First-principles data

wurtzite ZnO with 4.17% Sr on the cation sublattice (0 GPa, Zn46Sr2O48 quasirandom supercell, single configuration) was studied in r2SCAN meta-GGA (remark: the same calculation in r2SCAN+rVV10 missed its lab check), where its ε_∞,⊥ equals 4.28 and its ε_zz^∞ (z ∥ c) equals 4.33.
interstitially incorporated Ni in amorphous Si3N4 (charge state 0, ground-state site in each structural model, averaged over models) was studied in r2SCAN meta-GGA (remark: this method missed its lab check; a learned potential made the glass; the guest binds to a flaw of the glass in some cells), where its nearest-neighbor distance of Ni equals 1.95 Å.
Within PBEsol on r²SCAN+rVV10 geometries, a substrate-free HfO2 film with a thickness of 6 cation layers, cut parallel to the (001) plane of the polar Pca21 crystal (polar axis c, 1×2 cell, with 2 × (OH⁻ added on the positive face and H⁺ added on the negative face), doped with 1 La for Hf and 1 F for O per 52 Å² cell, dopants in the outermost cation layer at the polarization's positive face) (remark: the same calculation in r2SCAN+rVV10 missed its lab check) is found to have an energy change on moving La from the middle of the film to the given site (negative if favorable) of -1.288 eV per La.
[In(C2H4NO2)(H2O)4]2+ (solvent: water) (octahedral, singlet, ligand bound by 1 amine N and 1 carboxyl O; ligand, in any protonation state: glycinate) was studied in B3LYP-D4/C-PCM with 12 explicit outer waters, where its average In–O bond distance for coordinated carboxy groups equals 2.182 Å, its average In–N(amine) bond length equals 2.250 Å, its mean In–O(water) bond distance equals 2.205 Å, its number of solute–outer water hydrogen bonds with the solute as donor equals 9 and its number of HOH···solute hydrogen bonds from the outer waters equals 1.
Within r2SCAN meta-GGA, an O atom (bonded to 4 In; 3.33 Å from the defect) at an O vacancy (charge +2; the missing O was bonded to 4 In; nearest metals In at 2.2 Å, In at 2.2 Å, In at 2.7 Å, In at 3.4 Å and In at 3.7 Å) in a-InGaZnO (In:Ga:Zn = 4:1:1) (remark: such values missed their lab check; a learned potential made the glass; includes a lasting rearrangement of the glass) is found to have a ¹⁷O QCC (C_Q) of -2.30 MHz and an electric-field-gradient (EFG) asymmetry η of 0.66.
Within RPBE ΔSCF on r²SCAN+rVV10 geometries, a surface Rh atom (bonded to 9 Rh, and to C of the adsorbate; 0.2 Å above the adsorbate-free surface's top heavy atom) beside intact adsorbed acetylacetone (enol) on clean Rh(111) (surface concentration Γ = 1.01 nm⁻²) (remark: its lab check passed, but had no case like this) is found to have an E_B(Rh 3d5/2) (E_F = 0, calibrated to one experimental line) of 306.84 eV and a Rh 3d5/2 binding energy shift relative to the substrate peak of -0.38 eV.
a t-HfO2 (101) slab in vacuum (P42/nmc, 5 cation layers) (Miller indices referred to a 3.6 × 3.6 × 5.2 Å cell, 1 H2O adsorbed per 45 Å² surface cell on each side) was studied in r²SCAN+rVV10 (remark: this method missed its lab check), where its specific surface energy (mean of both faces, relative to the crystal and free H2O at 0 K) equals 0.88 J m⁻² and its E_ads per H2O on the clean slab (negative if exothermic) equals -1.881 eV.
Within r²SCAN+rVV10, EtOH adsorbed on fluorinated anatase TiO2(101), with 5.2 terminal F and 5.2 bridging F per nm² (adsorbed as the whole molecule, 0.86 per square nanometre) (remark: not checked against measurements) is found to have an E_ad (negative values indicate attraction to the surface) of -0.70 eV.
Within r2SCAN meta-GGA, Cl_Ni at the Σ5(210)[001] STGB in NiAl (CsCl structure) (1.36 solutes per nm² of boundary) is found to have a shortest Cl–Al interatomic distance of 2.19 Å, a Bader charge of the Cl solute of -1.16 e and a change in grain boundary normal expansion with respect to the clean boundary of 0.14 Å.
An interstitial iron atom at an extrinsic-type stacking fault lying in the (111) plane of cubic Ge in Fd-3m, #227 (charge state 0, relative to its most stable bulk site) was studied in HSE06 on r²SCAN geometries (VASP) (remark: not checked against measurements; the reference site may not be converged), where its E_site at d = 0.5 Å from the fault center (next to 4 Ge) equals -0.018 eV and its E_site at d = 3.3 Å from the fault center (next to 6 Ge) equals -0.040 eV.
Within r²SCAN+rVV10, the reaction Si-O + HCl → Si-Cl + H-O of one molecule with one Si-O bond in organosilicate glass (SiCOH) with CH3/Si = 1/3 (Si30C10O55H30 model) (at one typical 1.62 Å bond of the attacked SiO4 unit, leaving O shared by 2 Si with a bond angle of 137°, transition-state values) (remark: the glass is a bond-switching model; the highest of 2 saddles; a higher saddle may lie on the way) is found to have a Bader atomic charge Q of the attacked silicon centre of 3.19 e, a Bader charge on the leaving O atom of -1.47 e, an AIM charge on the chlorine atom from the reactant molecule of -0.76 e and a Bader charge on the transferred H atom of 0.64 e.
Arsenic at an interstitial site in ferroelectric LiNbO3 in R3c, #161 was studied in DD-RSH-CAM (remark: a lower state may be missing; this method missed its lab check), where its lowest stable charge state equals -1 e.
Within transition-state theory on r²SCAN+rVV10, the reaction Sn (second layer) + Si (top layer) → Sn (top layer) + Si (second layer) (direct exchange between the top two layers; the two bonded atoms swap places directly, with no adatom or vacancy to help) on adsorbate-free Si(001)-(2×1) strained biaxially by +3.0% in the surface plane (2.51 nm² surface cell) (remark: not checked against measurements) is found to have a log10 of the rate coefficient for crossing the barrier, in s⁻¹, at 400 °C of 2.6, a log10 of the rate coefficient for crossing the barrier, in s⁻¹, at 600 °C of 5.1, a log10 of the rate coefficient for crossing the barrier, in s⁻¹, at 800 °C of 6.6 and a log10 of the rate coefficient for crossing the barrier, in s⁻¹, at 1000 °C of 7.7.
The reaction HCl(g) → Cl(surface) + 1/2 H2(g) on clean Ag(111) surface after uptake of 3.5 Cl atoms/nm² (0.86 nm² surface cell) was studied in RPBE//r²SCAN+rVV10 (remark: r2SCAN+rVV10 missed its lab check), where its integral reaction energy at this coverage, averaged from zero coverage equals -0.34 eV.
Within PBE0-D3(BJ)/SMD//B3LYP-D4, HF2⁻-mediated Si–Ge bond scission in the SiGe model cluster Si(GeH3)2F-GeH3 in water (1 M etchant, 3 more waters treated explicitly, associative channel) (remark: this method missed its lab check; the change with temperature is unreliable; rough, as its top isn't a saddle; ωB97M-V's barriers for Ge and SiGe are far above those from measured etch rates) is found to have a log10 of the Eyring rate constant per bond (s⁻¹) at 80 °C and 1 M etchant of 0.2.
a substrate-free HfO2 film with a thickness of 6 cation layers, cut parallel to the (001) plane of the polar Pca21 crystal (polar axis along c, 1×2 supercell (52 Å²) with 2 OH⁻ adsorbed on the positive surface and 2 H⁺ on the negative, 1 Zr substituting for Hf in the negative surface's outermost cation layer) was studied in r²SCAN on r²SCAN+rVV10 geometries (remark: not checked against measurements), where its solution energy (taking up monoclinic ZrO2 and giving off monoclinic HfO2) equals -0.148 eV per Zr.